Simulation summary

Al2CdTe4 (#111) by PET-OMAD-S (machine-learned potential) -> K0 32 GPa
InPt2U (#225) by PBEsol (remark: not the ground state) -> K0 162 GPa
MnNi3Se2Te2 (#35) by r2SCAN -> K0 57 GPa
Ti3MnPt12 (Im-3m) by PBEsol -> K0 261 GPa